Computed values

According to PET-OMat-S (machine-learned potential), the neutral point defect V_Ta in rhombohedral Ta₃W (R-3m, #166) (32-atom cell, W-rich) has a defect formation energy of 3.10 eV.
At the r²SCAN level, the neutral point defect V_Te (site 3 of 3) in monoclinic Cu₂GeTe₃ (Cc, #9) (36-atom cell, from the pure elements) shows a defect formation energy of 1.62 eV.